First-principles data

optB88-vdW//rev-vdW-DF2 gives the reaction Ru(acac)2(CO)2* → Ru(acac)(CO)2* + acac* on Al-terminated RuAl(100) (acac: acetylacetonate) (remark: this method puts whole depositions too far uphill) a reaction energy (each species adsorbed separately) of -2.09 eV.
rev-vdW-DF2 gives the reaction MoCp2* + O* → Mo(Cp)* + cyclo[CH(O)CHCHCHCH]* on Mo(321) (remark: this method puts whole depositions too far uphill) a reaction energy (each species adsorbed separately) of 1.38 eV.
r²SCAN+rVV10 predicts that the reaction Ti(NMe2)4 → Ti(NMe2)3* + NMe2* (Ti(NMe2)4 = tetrakis(dimethylamido)titanium) on clean Ru(0001) surface (surface cell area 1.01 nm²) (remark: not checked against measurements) has a reaction energy (from the separated reactants to the adsorbed products) of -3.32 eV.
ωB97M-V//r²SCAN+rVV10 predicts that the reaction [C6H4N3]* + Mo(CO)6 → [C6H4N3]Mo(CO)5* + CO at a full inhibitor layer of benzotriazole (bound by benzotriazole + OH* → C6H4N3* + H2O; 2.1 per nm²) on amorphous SiO₂ with 4.1×10¹⁴ OH/cm² (surface cell area 1.45 nm²) (remark: not checked against measurements; one patch of a glass that a learned potential made; the slab has a lower form) has a reaction energy (from the separated reactants to the adsorbed products) of -0.28 eV and a reaction energy (from the separated reactants to the separated products) of -0.10 eV.
rev-vdW-DF2 predicts that the elementary step CF₂C(O)CC(CF₃)O* + * → CF₃C(O)CC(CF)O* + F* on θ-CuAl₂(001) with Al termination (remark: not checked against measurements; the surface itself rearranges) has a reaction energy (each species adsorbed separately) of -1.71 eV.
HSE06-D3(BJ)//r²SCAN+rVV10 gives the reaction Mo(C6H6)2 → Mo(C6H6)* + C6H6 on Si(100)-2×1:H, with a single H on every dimer atom (surface cell area 1.18 nm²) (remark: not checked against measurements; a structure isn't fully relaxed; other bonds change too) a reaction energy (from the separated reactants to the adsorbed products) of -0.14 eV and a reaction energy (from the separated reactants to the separated products) of 0.33 eV.
optB88-vdW//rev-vdW-DF2 gives the reaction Ta((CH3)3CN)(NH3)* → Ta((CH3)3CNH)(NH2)* on N-terminated ε-TaN(10-11) (remark: this method puts whole depositions too far uphill) a reaction energy (each species adsorbed separately) of -0.63 eV.
r²SCAN+rVV10 predicts that the reaction O-H* + HfCl4 → O-HfCl3* + HCl at a full inhibitor layer of acetic acid (bound by AcOH + OH* → C2H3O2* + H2O; 5.7 per nm²), less one molecule per cell, on wurtzite CoO(0001) with 5.7 bridging OH per nm² (a model of cobalt's native oxide) (1.40 nm² cell) (remark: not checked against measurements) has a reaction energy (from the separated reactants to the separated products) of -0.58 eV.
rev-vdW-DF2//r²SCAN+rVV10 predicts that the reaction Hf(OtBu)4 → Hf(OtBu)3* + OtBu* (Hf(OtBu)4 = tetrakis(tert-butoxo)hafnium) at a full inhibitor layer of acetylacetone (enol) (bound by Hacac → C5H7O2* + ½ H2; 2.7 per nm²) on bare Cu(111) (1.48 nm² cell) (remark: not checked against measurements; the inhibitors move aside, over an unknown barrier) has a reaction energy (from the separated reactants to the adsorbed products) of 0.15 eV.
RPBE//rev-vdW-DF2 gives CH₂(a) → CH(a) + H(a) on Al₃Sc(111)-Al/Sc (remark: not checked against measurements) a reaction energy (each species adsorbed separately) of 0.58 eV.
optB88-vdW//rev-vdW-DF2 gives the reaction SiN(C(CH3)(NCH3))(CH3)* → Me-amd* + Si* on Ni/Si-terminated NiSi(111) (Me-amd: N,N'-dimethylacetamidinate) (remark: not checked against measurements) a reaction energy (each species adsorbed separately) of -0.32 eV.
optB88-vdW//rev-vdW-DF2 gives Ti(CH₃CH(CH₂)CH₃)(CH₃)Cl₂(ad) → Ti(CH₃)Cl₂(ad) + CH₃CH(CH₂)CH₃(ad) (γ-TiAl(110) slab, Al termination) (remark: this method puts whole depositions too far uphill) a reaction energy (each species adsorbed separately) of 0.28 eV.